formula & symmetry & system & theory & remark & result \\
\hline
CaNi$_{2}$PtAl$_{2}$ & Cmmm & - & HSE06 & - & density of states within about 0.4 eV of the Fermi energy 0.249 states/eV per atom; G$_{VRH}$ 75.89 GPa; Hill-averaged Young's modulus 188.4 GPa; max. Γ phonon freq. (computed cell) 374.5 cm⁻¹; formation energy referenced to the P6/mmm phases of CaNi$_{3}$Al$_{2}$ and CaPt$_{3}$Al$_{2}$ -39.19 meV per atom; VRH Poisson's ratio 0.242 \\
Nb2Ni2SiGe & Imma & - & r2SCAN & - & density of states within about 0.4 eV of the Fermi energy 0.683 states/eV per atom; max. Γ phonon freq. (computed cell) 399.1 cm⁻¹; formation energy referenced to the P4/nmm phases of NbNiSi and NbNiGe 3.010 meV per atom \\
SrCu$_{4}$Ag & R3m & - & PBEsol+D3(BJ) & - & density of states within about 0.4 eV of the Fermi energy 0.433 states/eV per atom \\
Ca$_{4}$PdPtAu$_{2}$P$_{4}$ & Imm2 & - & BLYP & doubtful & density of states within about 0.4 eV of the Fermi energy 0.292 states/eV per atom \\
ordered W$_{0.75}$Mo$_{0.25}$Ta$_{2}$ & Immm & at 8 GPa & PBEsol & - & density of states within about 0.4 eV of the Fermi energy 0.901 states/eV per atom \\
Mg$_{3}$Ir$_{2}$Ag & P4/mmm & - & rev-vdW-DF2 & - & density of states within about 0.4 eV of the Fermi energy 0.412 states/eV per atom \\
Ba$_{9}$Te$_{2}$Se & C2/m & - & AM05 & - & density of states within about 0.4 eV of the Fermi energy 1.313 states/eV per atom \\
Ba$_{3}$AlO$_{5}$ & I4/mcm & - & HSE06 & - & density of states within about 0.4 eV of the Fermi energy 0.566 states/eV per atom \\
MgCu2Al & C2/m & - & HSE06 & - & density of states within about 0.4 eV of the Fermi energy 0.187 states/eV per atom; max. Γ phonon freq. (computed cell) 318.7 cm⁻¹ \\
Ca2Mn2Rh2AsP3 & C2 & - & PBEsol & doubtful: it relaxed to a cell whose proportions differ from the given one's by over 8% & density of states within about 0.4 eV of the Fermi energy 0.529 states/eV per atom; G$_{VRH}$ 77.27 GPa; Hill-averaged Young's modulus 187.8 GPa; max. Γ phonon freq. (computed cell) 430.1 cm⁻¹; formation energy referenced to the I$\bar{4}$m2 phases of CaMnRhP$_{2}$ and CaMnRhAs$_{2}$ 2.411 meV per atom; VRH Poisson's ratio 0.215 \\
PtPdAgIn & Cmm2 & - & BEEF-vdW & - & density of states within about 0.4 eV of the Fermi energy 0.330 states/eV per atom \\
FeNiCo$_{2}$Ge$_{8}$ & Immm & - & r2SCAN & - & density of states within about 0.4 eV of the Fermi energy 0.396 states/eV per atom; max. Γ phonon freq. (computed cell) 363.1 cm⁻¹ \\